DFT results

r2SCAN ΔSCF on r2SCAN+rVV10 geometries run on pristine bixbyite-type In2O3(111), surface In atom (bonded to 5 O, and to Cl of the adsorbate; 0.9 Å below the adsorbate-free surface's top heavy atom) beside intact adsorbed HfCl4, adsorption density 0.56 nm⁻² (remark: its lab check passed, but had no case like this; partly dissociated, with a bond stretched by over 18%; its calibration, in a metal, may not carry over; at best metastable, as a reacted form is lower) finished: In 3d5/2 BE (vs. E_vac of the adsorbate-free surface, one-point calibration to experiment) = 449.58 eV